Within r²SCAN+rVV10, ordered PtTeSe₁.₅S₂.₅ (space group P1) (remark: doubtful: the gap is so narrow that the bands may be inverted) is found to have a mean electron mass of 0.41 electron masses.
A neutral Hf interstitial in Hf3ZrO8 (space group P-42m) (24-atom cell, from the pure elements) was studied in GGA-PBEsol, where its defect formation energy equals 4.16 eV.